| Crystal | Symmetry | Functional | Result |
|---|---|---|---|
| AlTaO4 | P21/c | r2SCAN shifted to the HSE06 gap | refractive index at long wavelengths 2.05; electronic permittivity 4.21; refractive index at 589 nm 2.10; birefringence at long wavelengths 0.154; birefringence at 589 nm 0.164; Abbe number 32 |
| orthorhombic NpZnCsSe₃ | Cmcm | r2SCAN+rVV10 shifted to the HSE06 gap | refractive index at long wavelengths 2.35; electronic permittivity 5.54; refractive index at 589 nm 2.57; birefringence at long wavelengths 0.293; birefringence at 589 nm 0.531; onset of direct absorption at 1 per μm 1.85 eV |